Computed values

Ba2CoB2O6 [R-3m], +2.4% biaxial strain in the (0001) plane by DFT (LDA) (remark: doubtful: the average over energy may be far from the value at the Fermi level itself, and can even change the other way) → density of states within about 0.4 eV of the Fermi energy 0.347 states/eV per atom
VWS2Se2 [P-3m1] by r2SCAN+D3(BJ)-ATM → density of states within about 0.4 eV of the Fermi energy 0.188 states/eV per atom, spin polarization near the Fermi level -42.90 %, largest atomic spin magnetic moment 0.972 Bohr magnetons
orthorhombic copper zinc tin sulfide [No. 40] by DFT (r2SCAN) → density of states within about 0.4 eV of the Fermi energy 0.279 states/eV per atom, ΔE relative to the I-42m configuration 89.63 meV per atom
trigonal CoPdAu2In [No. 156] by mTASK → density of states within about 0.4 eV of the Fermi energy 0.427 states/eV per atom, largest atomic spin magnetic moment 2.291 Bohr magnetons
orthorhombic TaMnIr2 [No. 47], pressurized to 4 GPa by MGGAC (remark: not the ground state) → density of states within about 0.4 eV of the Fermi energy 0.640 states/eV per atom, largest atomic spin magnetic moment 3.172 Bohr magnetons
trigonal AlBNAs [No. 156], using the AlBNP cell parameters by r2SCAN+rVV10 → density of states within about 0.4 eV of the Fermi energy 0.183 states/eV per atom
orthorhombic CZGS [No. 40] by hybrid DFT (HSE06) → density of states within about 0.4 eV of the Fermi energy 0.130 states/eV per atom
orthorhombic WRuIr2O8 [No. 35], +1% [100] uniaxial strain by SCAN → density of states within about 0.4 eV of the Fermi energy 0.440 states/eV per atom
trigonal Sn6Pb5Si5 [No. 156] by DFT (LDA) → density of states within about 0.4 eV of the Fermi energy 0.256 states/eV per atom
orthorhombic lanthanum titanium trioxide [No. 62], -0.8% [001] uniaxial strain by DFT (r2SCAN) → density of states within about 0.4 eV of the Fermi energy 0.477 states/eV per atom, strain-induced change in total energy 0.476 meV per atom, longitudinal stress in uniaxial tension (+) or compression (−) -1.387 GPa
TaWSSe3 [P-3m1], at 8 GPa by MN12-SX → density of states within about 0.4 eV of the Fermi energy 0.264 states/eV per atom
orthorhombic FeNi7B4 [No. 35] by DFT (r2SCAN) → density of states within about 0.4 eV of the Fermi energy 0.633 states/eV per atom, spin polarization near the Fermi level -19.04 %, G_VRH 112.8 GPa, VRH-averaged elastic modulus E 296.5 GPa, largest atomic spin magnetic moment 2.518 Bohr magnetons, Poisson's ratio (Voigt–Reuss–Hill average) 0.314
tetragonal VCoGe [No. 129] by DFT (LDA) → density of states within about 0.4 eV of the Fermi energy 0.643 states/eV per atom
FeNb2S6 [Cm], Cm order with 56% unlike pairs by mTASK → density of states within about 0.4 eV of the Fermi energy 0.185 states/eV per atom, spin polarization near the Fermi level 40.12 %, largest atomic spin magnetic moment 2.156 Bohr magnetons
cubic HfC12 [No. 225], using the HfB12 cell parameters by hybrid DFT (HSE06) → density of states within about 0.4 eV of the Fermi energy 0.297 states/eV per atom
cubic Rb2MnFeC6N6 [No. 225], using the Cs2MnFeC6N6 cell parameters by DFT-PBEsol → density of states within about 0.4 eV of the Fermi energy 0.265 states/eV per atom, spin polarization near the Fermi level -91.53 %, G_VRH 27.51 GPa, VRH-averaged elastic modulus E 74.64 GPa, C11 234.5 GPa, C12 12.71 GPa
trigonal MgCu3S3Te [No. 156] by DFT (r2SCAN) → density of states within about 0.4 eV of the Fermi energy 0.641 states/eV per atom
HfTaNb2S8 [C2/m], +1% biaxial strain in the (100) plane by r2SCAN+D3(BJ) → density of states within about 0.4 eV of the Fermi energy 0.377 states/eV per atom, strain-induced change in total energy 2.510 meV per atom, half-trace of the in-plane stress tensor (compression negative) 1.932 GPa
orthorhombic Zr3Co4Si4 [No. 71], -2.4% biaxial strain parallel to (001) by DFT-PBEsol → density of states within about 0.4 eV of the Fermi energy 0.659 states/eV per atom, strain-induced change in total energy 20.30 meV per atom, half-trace of the in-plane stress tensor (compression negative) -10.28 GPa
orthorhombic Nb2Sn3Ge [No. 43] by DFT (r2SCAN) → density of states within about 0.4 eV of the Fermi energy 0.488 states/eV per atom
Zr3RuZn2 [I4/mmm], I4/mmm order with 67% unlike pairs by DFT-PBEsol → density of states within about 0.4 eV of the Fermi energy 0.632 states/eV per atom, G_VRH 40.41 GPa, VRH-averaged elastic modulus E 110.5 GPa, maximum phonon frequency at Γ (simulation cell) 236.3 cm^-1, ΔE relative to the P4/mmm configuration 50.07 meV per atom, Poisson's ratio (Voigt–Reuss–Hill average) 0.368
hexagonal Hf5Ga4 [No. 193] by DFT-PBEsol → density of states within about 0.4 eV of the Fermi energy 0.854 states/eV per atom
tetragonal MgVF6 [No. 123], ordered P4/mmm structure with 33% unlike-atom pairs by DFT (r2SCAN) → density of states within about 0.4 eV of the Fermi energy 0.348 states/eV per atom, largest atomic spin magnetic moment 1.110 Bohr magnetons, ΔE relative to the Fm-3m configuration 148.8 meV per atom
tetragonal Ru2Ir9Co [No. 123] by optPBE-vdW → density of states within about 0.4 eV of the Fermi energy 1.002 states/eV per atom, spin polarization near the Fermi level -0.47 %
tetragonal Mo10B4AsP [No. 97], +1% [100] uniaxial strain by r2SCAN+D3(BJ) → density of states within about 0.4 eV of the Fermi energy 0.632 states/eV per atom, strain-induced change in total energy 1.327 meV per atom, longitudinal stress in uniaxial tension (+) or compression (−) 3.310 GPa
tetragonal Ca2LaIn9 [No. 139], ordered I4/mmm structure with 56% unlike-atom pairs by DFT (r2SCAN) → density of states within about 0.4 eV of the Fermi energy 0.475 states/eV per atom, ΔE relative to the P4/mmm configuration 3.076 meV per atom
TiVSn2S8 [P-3m1] by rVV10 → density of states within about 0.4 eV of the Fermi energy 0.315 states/eV per atom, spin polarization near the Fermi level 60.86 %, G_VRH 21.25 GPa, VRH-averaged elastic modulus E 54.10 GPa, C11 120.4 GPa, C12 35.47 GPa
monoclinic Sc5SiSe4S [No. 12], -3% biaxial strain parallel to (001) by revTPSS → density of states within about 0.4 eV of the Fermi energy 0.224 states/eV per atom
rhombohedral CuNiAl12 [No. 148], ε = -1.5% along [11-20], all other strain components zero by DFT (r2SCAN) → density of states within about 0.4 eV of the Fermi energy 0.375 states/eV per atom
orthorhombic NbV2W9 [No. 71], applied [010]–[001] shear of +1.8% by DFT (r2SCAN) → density of states within about 0.4 eV of the Fermi energy 0.427 states/eV per atom, strain-induced change in total energy 1.832 meV per atom, tangential stress 2.054 GPa
CrN [I4/mmm], +2% biaxial strain in the (110) plane by DFT (LDA) → density of states within about 0.4 eV of the Fermi energy 0.913 states/eV per atom, largest atomic spin magnetic moment 2.068 Bohr magnetons; vs observed: unstrained CrN (phase not stated): ordered moment 2.36 μB (for Cr, 4.2 K, low-temperature distorted phase, neutron diffraction)
triclinic Nb2MoWS6Se2 [No. 1], (001) in-plane biaxial strain of -3%, no out-of-plane cell relaxation by rev-vdW-DF2 → density of states within about 0.4 eV of the Fermi energy 0.506 states/eV per atom, strain-induced change in total energy 17.49 meV per atom, half-trace of the in-plane stress tensor (compression negative) -5.074 GPa